Computed values

At the r2SCAN with semicore states level, an In atom (bonded to 5 O at 2.04 to 2.35 Å) in non-crystalline In–Ga–Zn oxide with [In]:[Ga]:[Zn] = 1:3:6 (undefected host, quenched structure no. 5) (remark: such values missed their lab check, which had only other elements; a learned potential made the glass) shows a nuclear quadrupole interaction constant C_Q(¹¹⁵In) of -147 MHz.

According to LAK on r2SCAN geometries, an In atom (with a share of the trapped electrons; neighbours O at 2.14, 2.18, 2.23, 2.32 and 2.45 Å; nearest metal In at 3.03 Å; 2.69 Å from the defect) at interstitial H (charge -1; as a hydroxyl; nearest metals In at 2.6 Å, In at 2.7 Å, In at 2.7 Å, In at 3.0 Å and In at 3.1 Å) in amorphous In-Zn-O with In:Zn = 5:1 (remark: such values missed their lab check, which had only other elements; a learned potential made the glass; it may ionize in a larger cell; metals trap two of the electrons, and in HSE06 such forms are almost never as stable as charge +1; includes a lasting rearrangement of the glass) has a nuclear quadrupole interaction constant C_Q(¹¹⁵In) of -197 MHz and a quadrupolar asymmetry parameter η_Q of 0.62.

At the DFT-r2SCAN level, an In atom (bonded to 6 O; 3.53 Å from the defect) at interstitial H (charge -1; as H on metal; nearest metals Ga at 1.7 Å, Ga at 1.9 Å, In at 3.3 Å, Ga at 3.4 Å and Ga at 3.4 Å) in amorphous In-Ga-O with In:Ga = 1:2 (remark: such values missed their lab check, which had only other elements; a learned potential made the glass; usually not the lowest form at this charge) shows a nuclear quadrupole interaction constant C_Q(¹¹⁵In) of 162 MHz and a quadrupolar asymmetry parameter η_Q of 0.86.

According to r2SCAN with semicore states, an In atom (bonded to 5 O at 2.06 to 2.20 Å) in amorphous-phase In₂O₃ (undefected host, quenched structure no. 6) (remark: such values missed their lab check, which had only other elements; a learned potential made the glass) has a nuclear quadrupole interaction constant C_Q(¹¹⁵In) of 208 MHz.

According to LAK on r2SCAN geometries, an In atom (bonded to 5 O and 1 H; to 5 O without the defect; 1.92 Å from the defect) at interstitial H (charge -1; as H on metal; nearest metals Zn at 1.7 Å, In at 1.9 Å, Zn at 2.9 Å, Zn at 3.3 Å and Zn at 3.4 Å) in amorphous In-Zn oxide (In:Zn = 1:1) (remark: such values missed their lab check, which had only other elements; a learned potential made the glass; usually not the lowest form at this charge; includes a lasting rearrangement of the glass) has a nuclear quadrupole interaction constant C_Q(¹¹⁵In) of 251 MHz.

At the LAK on r2SCAN geometries level, an In atom (bonded to 5 O; 3.58 Å from the defect) at an O vacancy holding one H (charge -1; as H on metal; the missing O was bonded to 2 In and 2 Zn; nearest metals In at 1.9 Å, Zn at 2.1 Å, Zn at 2.1 Å, In at 2.2 Å and Zn at 3.5 Å) in amorphous In-Zn-O with In:Zn = 1:2 (remark: such values missed their lab check, which had only other elements; a learned potential made the glass; it may ionize in a larger cell; metals trap two of the electrons, and in HSE06 such forms are almost never as stable as charge +1; the sign means little, as η is near 1) shows a nuclear quadrupole interaction constant C_Q(¹¹⁵In) of 171 MHz.

At the HSE06 on r2SCAN geometries level, an In atom (bonded to 5 O; 3.29 Å from the defect) at interstitial H (charge -1; as H on metal; nearest metals Zn at 1.7 Å, In at 2.0 Å, Zn at 2.8 Å, In at 3.3 Å and Zn at 3.4 Å) in non-crystalline In–Ga–Zn oxide with [In]:[Ga]:[Zn] = 1:1:4 (remark: such values missed their lab check, which had only other elements; a learned potential made the glass; usually not the lowest form at this charge; the sign means little, as η is near 1) shows a nuclear quadrupole interaction constant C_Q(¹¹⁵In) of -181 MHz.

At the LAK on r2SCAN geometries level, an In atom (bonded to 5 O and 1 H; to 6 O without the defect; 2.23 Å from the defect) at an O vacancy with one H 2.1 Å away (charge -1; as H on metal; the missing O was bonded to 1 In and 2 Ga; the metals nearest to the vacant site are Ga at 1.6 Å, Ga at 1.6 Å, In at 2.3 Å, Ga at 3.5 Å and Ga at 3.8 Å) in amorphous In-Ga-Zn oxide (In:Ga:Zn = 2:3:1) (remark: such values missed their lab check, which had only other elements; a learned potential made the glass; metals trap two of the electrons, and in HSE06 such forms are almost never as stable as charge +1) shows a nuclear quadrupole interaction constant C_Q(¹¹⁵In) of 151 MHz.

At the LAK on r2SCAN geometries level, an In atom (bonded to 5 O; to 6 O without the defect; 3.67 Å from the defect) at an O vacancy holding one H (charge -1; as H on metal; the missing O was bonded to 2 In and 2 Ga; nearest metals In at 1.9 Å, Ga at 2.1 Å, In at 2.2 Å, Ga at 2.3 Å and Ga at 3.4 Å) in amorphous In-Ga oxide (In:Ga = 2:1) (remark: such values missed their lab check, which had only other elements; a learned potential made the glass; it may ionize in a larger cell; metals trap two of the electrons, and in HSE06 such forms are almost never as stable as charge +1; includes a lasting rearrangement of the glass) shows a nuclear quadrupole interaction constant C_Q(¹¹⁵In) of 301 MHz.

At the LAK on r2SCAN geometries level, an In atom (bonded to 5 O; to 6 O without the defect; 2.25 Å from the defect) at an O vacancy (charge +2; the missing O was bonded to 1 In and 2 Ga; nearest metals In at 2.2 Å, Ga at 2.4 Å, Ga at 2.8 Å, Ga at 2.9 Å and Zn at 3.0 Å) in non-crystalline In–Ga–Zn oxide with [In]:[Ga]:[Zn] = 1:3:2 (remark: such values missed their lab check, which had only other elements; a learned potential made the glass) shows a nuclear quadrupole interaction constant C_Q(¹¹⁵In) of -253 MHz.

At the r2SCAN with semicore states level, an In atom (bonded to 5 O at 2.07 to 2.16 Å) in amorphous In-Ga oxide (In:Ga = 1:5) (defect-free, quenched sample 6) (remark: such values missed their lab check, which had only other elements; a learned potential made the glass) shows a nuclear quadrupole interaction constant C_Q(¹¹⁵In) of 361 MHz.

At the HSE06 on r2SCAN geometries level, an In atom (bonded to 5 O; 3.43 Å from the defect) at an O vacancy (charge 0; the missing O was bonded to 1 In and 2 Ga; nearest metals Ga at 1.5 Å, In at 1.6 Å, Ga at 2.6 Å, Ga at 3.3 Å and In at 3.4 Å) in amorphous In-Ga-O with In:Ga = 1:1 (remark: such values missed their lab check, which had only other elements; a learned potential made the glass; the sign means little, as η is near 1) shows a nuclear quadrupole interaction constant C_Q(¹¹⁵In) of -247 MHz.

According to DFT-r2SCAN, an In atom (bonded to 4 O; to 5 O without the defect; 2.50 Å from the defect) at an O vacancy (charge 0; the missing O was bonded to 4 In; nearest metals In at 1.4 Å, In at 2.1 Å, In at 2.2 Å, In at 2.5 Å and In at 3.8 Å) in amorphous In-Ga-Zn oxide (In:Ga:Zn = 10:1:1) (remark: such values missed their lab check, which had only other elements; a learned potential made the glass; it may ionize in a larger cell) has a nuclear quadrupole interaction constant C_Q(¹¹⁵In) of 123 MHz and a quadrupolar asymmetry parameter η_Q of 0.34.

At the DFT-r2SCAN level, an In atom (bonded to 5 O; to 6 O without the defect; 2.93 Å from the defect) at interstitial H (charge -1; as H on metal; nearest metals In at 1.8 Å, In at 2.0 Å, Zn at 2.5 Å, Zn at 2.7 Å and In at 2.9 Å) in non-crystalline In–Ga–Zn oxide with [In]:[Ga]:[Zn] = 5:1:3 (remark: such values missed their lab check, which had only other elements; a learned potential made the glass; usually not the lowest form at this charge) shows a nuclear quadrupole interaction constant C_Q(¹¹⁵In) of -265 MHz and a quadrupolar asymmetry parameter η_Q of 0.74.

According to DFT-r2SCAN, an In atom (bonded to 6 O; 3.62 Å from the defect) at interstitial H (charge -1; as a hydroxyl; nearest metals In at 2.3 Å, In at 2.5 Å, Zn at 2.5 Å, Zn at 2.6 Å and Zn at 2.7 Å) in amorphous In-Ga-Zn oxide (In:Ga:Zn = 2:1:3) (remark: such values missed their lab check, which had only other elements; a learned potential made the glass; metals trap two of the electrons, and in HSE06 such forms are almost never as stable as charge +1) has a nuclear quadrupole interaction constant C_Q(¹¹⁵In) of 177 MHz and a quadrupolar asymmetry parameter η_Q of 0.88.

At the LAK on r2SCAN geometries level, an In atom (bonded to 6 O; 4.00 Å from the defect) at interstitial H (charge -1; as a hydroxyl; nearest metals Zn at 2.6 Å, Ga at 2.7 Å, In at 2.7 Å, In at 2.7 Å and Zn at 3.1 Å) in non-crystalline In–Ga–Zn oxide with [In]:[Ga]:[Zn] = 2:1:1 (remark: such values missed their lab check, which had only other elements; a learned potential made the glass; it may ionize in a larger cell; metals trap two of the electrons, and in HSE06 such forms are almost never as stable as charge +1) shows a nuclear quadrupole interaction constant C_Q(¹¹⁵In) of -95 MHz.

At the DFT-r2SCAN level, an In atom (with a share of the trapped electrons; neighbours O at 2.14, 2.20, 2.21 and 2.38 Å; nearest metal Zn at 2.81 Å; 1.89 Å from the defect) at an O vacancy with one H 2.2 Å away (charge -1; as H on metal; the missing O was bonded to 1 In and 3 Zn; the metals nearest to the vacant site are Zn at 1.6 Å, In at 1.9 Å, Zn at 2.1 Å, Zn at 2.2 Å and Zn at 3.2 Å) in amorphous In-Zn-O with In:Zn = 1:3 (remark: such values missed their lab check, which had only other elements; a learned potential made the glass; the structure isn't a minimum in HSE06; it may ionize in a larger cell; metals trap two of the electrons, and in HSE06 such forms are almost never as stable as charge +1) shows a nuclear quadrupole interaction constant C_Q(¹¹⁵In) of -231 MHz and a quadrupolar asymmetry parameter η_Q of 0.03.

According to HSE06 on r2SCAN geometries, an In atom (bonded to 5 O; to 6 O without the defect; 2.33 Å from the defect) at an O vacancy (charge 0; the missing O was bonded to 1 In, 1 Ga and 1 Zn; nearest metals Zn at 2.1 Å, In at 2.3 Å, Ga at 2.5 Å, Ga at 2.6 Å and Zn at 3.2 Å) in non-crystalline In–Ga–Zn oxide with [In]:[Ga]:[Zn] = 3:2:1 (remark: such values missed their lab check, which had only other elements; a learned potential made the glass) has a nuclear quadrupole interaction constant C_Q(¹¹⁵In) of 325 MHz.

According to LAK on r2SCAN geometries, an In atom (bonded to 6 O at 2.07 to 2.41 Å) in amorphous In-Ga-O with In:Ga = 3:1 (undefected host, quenched structure no. 8) (remark: such values missed their lab check, which had only other elements; a learned potential made the glass; the sign means little, as η is near 1) has a nuclear quadrupole interaction constant C_Q(¹¹⁵In) of -141 MHz.

According to HSE06 on r2SCAN geometries, an In atom (bonded to 5 O; 3.90 Å from the defect) at interstitial H (charge -1; as H on metal; nearest metals Ga at 1.5 Å, Ga at 2.7 Å, Ga at 2.8 Å, Ga at 3.2 Å and Zn at 3.3 Å) in amorphous InGaZnO₄ with a low mass density of 5.53 g cm⁻³ (remark: such values missed their lab check, which had only other elements; a learned potential made the glass; usually not the lowest form at this charge; includes a lasting rearrangement of the glass) has a nuclear quadrupole interaction constant C_Q(¹¹⁵In) of 305 MHz.

At the HSE06 on r2SCAN geometries level, an In atom (bonded to 5 O; 2.30 Å from the defect) at an O vacancy holding one H (charge +1; as H on metal; the missing O was bonded to 1 In and 2 Zn; nearest metals Zn at 1.9 Å, Zn at 2.0 Å, In at 2.3 Å, Zn at 2.8 Å and Zn at 3.1 Å) in non-crystalline In–Ga–Zn oxide with [In]:[Ga]:[Zn] = 5:1:6 (remark: such values missed their lab check, which had only other elements; a learned potential made the glass; includes a lasting rearrangement of the glass) shows a nuclear quadrupole interaction constant C_Q(¹¹⁵In) of 311 MHz.

At the DFT-r2SCAN level, an In atom (bonded to 5 O; 3.74 Å from the defect) at interstitial H (charge +1; as a hydroxyl; nearest metals In at 2.5 Å, Ga at 2.6 Å, Zn at 2.6 Å, In at 2.6 Å and In at 2.7 Å) in non-crystalline In–Ga–Zn oxide with [In]:[Ga]:[Zn] = 3:1:1 (remark: such values missed their lab check, which had only other elements; a learned potential made the glass) shows a nuclear quadrupole interaction constant C_Q(¹¹⁵In) of 334 MHz and a quadrupolar asymmetry parameter η_Q of 0.41.

At the LAK on r2SCAN geometries level, an In atom (bonded to 5 O at 2.08 to 2.34 Å) in non-crystalline In–Ga–Zn oxide with [In]:[Ga]:[Zn] = 1:4:1 (undefected host, quenched structure no. 4) (remark: such values missed their lab check, which had only other elements; a learned potential made the glass) shows a nuclear quadrupole interaction constant C_Q(¹¹⁵In) of -256 MHz.

At the LAK on r2SCAN geometries level, an In atom (bonded to 6 O; 3.70 Å from the defect) at an O vacancy (charge 0; the missing O was bonded to 2 In and 1 Zn; nearest metals In at 1.5 Å, In at 1.9 Å, Zn at 2.1 Å, Zn at 3.6 Å and In at 3.6 Å) in amorphous In-Zn-O with In:Zn = 2:1 (remark: such values missed their lab check, which had only other elements; a learned potential made the glass; includes a lasting rearrangement of the glass) shows a nuclear quadrupole interaction constant C_Q(¹¹⁵In) of 254 MHz.